## Sc2O3 in R-3c, (0001) surface, 9.6 Å film
r2SCAN results
⟨d<sub>NN</sub>⟩: 2.031 Å
distance between the top and bottom atomic planes of the slab: 7.073 Å
minimum nearest-neighbour distance: 1.950 Å

## beta-Si3N4 in P63/m, Al substituting for Si, 1 in 12
PBEsol results
remark: doubtful
total spin magnetic moment of the cell: 0.360 μ_B
largest atomic spin magnetic moment: 0.113 μ_B

## w-boron nitride in P6<sub>3</sub>mc, no. 186, (11-20) surface plane, 12.7 Å film
HSE06@PBE results
ionisation energy: 7.53 eV

## Al<sub>2</sub>AsGa<sub>3</sub>Sb<sub>4</sub> in Imm2, no. 44, (100) surface plane, 8.6 Å film
PBE results
EA: 4.14 eV

## 4H-Ag in P63/mmc, (10-10) surface, 4.9 Å film
MACE-MPA-0 (machine-learned potential) results
surface formation energy: 0.72 J m⁻²
experimental value: Ag (Fm-3m): mean surface energy 1.14 J/m²

## Ga<sub>5</sub>InP<sub>3</sub>Sb<sub>3</sub> in Cm, no. 8
PBE results
ΔH<sub>f</sub>: -0.22 eV/atom

## NbS<sub>4</sub>Sn in P-3m1, no. 164, Br-on-S substitution (BrS) (next to 3 Nb), 1 in 16
PBE+D3(BJ) results
unit cell dimension a: 3.547 Å
cell length c: 11.56 Å
mean dopant-site bond length (CN = 3): 2.794 Å
relative change in mean atomic volume: 3.328 %

## Al<sub>4</sub>InSb<sub>5</sub> in R3m, no. 160, (11-20) surface plane, 6.7 Å film
PBE results
ionisation energy: 4.84 eV

## InN<sub>2</sub>Sc in P4/mmm, no. 123
r2SCAN results
calculated band-gap energy: 1.09 eV

## GaSn, film, in (100) orientation,, about 11 Å thick
r2SCAN results
E<sub>vac</sub> − E<sub>F</sub>: 4.17 eV

## Co6MoSi6 in P6/mmm, (10-11) surface, 3.7 Å film
PBE results
⟨d<sub>NN</sub>⟩: 2.232 Å
distance between the top and bottom atomic planes of the slab: 4.217 Å
minimum nearest-neighbour distance: 2.159 Å

## HfSi<sub>2</sub>Ti in Pmc2<sub>1</sub>, no. 26
PW91 results
remark: doubtful: it includes the strain energy of another functional's geometry
ΔH<sub>f</sub>: -0.75 eV/atom

## rock-salt niobium carbide in Fm-3m, no. 225
PBEsol results
average DOS within approximately ±0.4 eV of the Fermi level: 0.359 states/eV per atom

## Ge<sub>2</sub>MnNi<sub>2</sub> in Cmcm, no. 63, (001) surface plane, 9.9 Å film
PBE results
calculated band-gap energy: 0.00 eV

## BiCaFS<sub>2</sub> in P4/nmm, no. 129, freestanding sheet, 2 layers
PET-OMat-S+D3(BJ) (machine-learned potential) results
cleaving energy: 0.67 J m⁻²

## fct iron platinum, (110) surface plane, 9.5 Å film
PBEsol results
⟨d<sub>NN</sub>⟩: 2.615 Å
distance between the top and bottom atomic planes of the slab: 7.537 Å
minimum nearest-neighbour distance: 2.602 Å